Computed values

HSE03 gives B2NP (space group P-4m2, tetragonal) (+2% [001] uniaxial strain, lateral dimensions fixed) a theoretical minimum direct energy gap of 1.238 eV.

r2SCAN predicts that La3Bi6SbAs2 (space group C2/m) has a ΔEf of -0.61 eV/atom.

PBEsol gives ZnSe (remark: doubtful) an average κL at 300 K of 19.82 W m-1 K-1 and an isotropic average of the lattice thermal conductivity tensor at 300 K in the absence of isotopic disorder of 20.85 W m-1 K-1. As measured, it has a thermal conductivity of 0.19 W/(cm K) (298 K).

r2SCAN predicts that In4BSb5 (space group Imm2, orthorhombic) has a density of states N(E) averaged over approximately EF ± 0.2 eV of 0.034 states/eV per atom.

r2SCAN gives AlGa3SiO8 (space group Cm, monoclinic) a V/N of 10.2 Å^3/atom.

PBEsol predicts that BaPbMo2O6 (space group Fm-3m, cubic) has a ΔEf of -2.06 eV/atom.

PBEsol predicts that trigonal AgC2N3 (space group P3121, trigonal) (uniaxial strain ∥ [1-100]: +2%) has an elastic strain energy of 0.165 meV/atom and a longitudinal stress in uniaxial tension (+) or compression (−) of 0.177 GPa.

PET-OMat-S (machine-learned potential) predicts that NbAu3 (space group P4/nmm, tetragonal) has a V/N of 18.2 Å^3/atom.